Calculated properties

r2SCAN meta-GGA gives a neutral P vacancy (site 2 of 4) in GaAl3P4 [P1] (32-atom cell) an average outward movement of the atoms coordinating the defect site of -0.189 Å and a displacement d_max of the most displaced host atom of 0.261 Å. DFT (PBEsol) gives a neutral Ge antisite on the Hf site in GeHfO4 [I41/a] (24-atom host supercell) an average outward movement of the atoms coordinating the defect site of -0.034 Å and a displacement d_max of the most displaced host atom of 0.184 Å. DFT (PBEsol) gives a neutral missing Li atom in BiHg2Li [Fm-3m] (32-atom host supercell) an average outward movement of the atoms coordinating the defect site of -0.025 Å and a displacement d_max of the most displaced host atom of 0.025 Å. r2SCAN meta-GGA gives a neutral missing O atom (site 5 of 8) in ordered Mg0.5Zn0.5O [Cm] (32-atom host supercell) an average outward movement of the atoms coordinating the defect site of -0.072 Å and a displacement d_max of the most displaced host atom of 0.232 Å. DFT (PBEsol) predicts that a neutral In vacancy (site 6 of 6) in In6AlP2As5 [P1] (28-atom cell) has an average outward movement of the atoms coordinating the defect site of -0.388 Å and a displacement d_max of the most displaced host atom of 0.490 Å. DFT (PBE) predicts that a neutral Al antisite on the Zr site (site 3 of 3) in Al6OZr10 [P-31m] (34-atom host supercell) has an average outward movement of the atoms coordinating the defect site of -0.050 Å and a displacement d_max of the most displaced host atom of 0.075 Å. DFT (PBEsol) gives a neutral Al antisite on the Rh site in B2 AlRh (32-atom host supercell) an average outward movement of the atoms coordinating the defect site of 0.059 Å and a displacement d_max of the most displaced host atom of 0.059 Å. DFT (PBEsol) predicts that a neutral Ti vacancy in ZrTiC2 [R-3m] (28-atom cell) has an average outward movement of the atoms coordinating the defect site of 0.108 Å and a displacement d_max of the most displaced host atom of 0.115 Å.